First-principles data

DFT (PBEsol) predicts that tetragonal Mo3Si4 (space group I4/mmm) has a formation energy of -0.53 eV per atom. DFT (r2SCAN) predicts that Ti4C3O (space group R-3m) has a formation energy of -1.47 eV per atom. DFT (r2SCAN) predicts that LiNi4Zn3 (space group Pmmm) has a formation energy of -0.17 eV per atom. hybrid DFT (HSE06) predicts that monoclinic V3GaO9 (space group C2/c) has a formation energy of -2.30 eV per atom.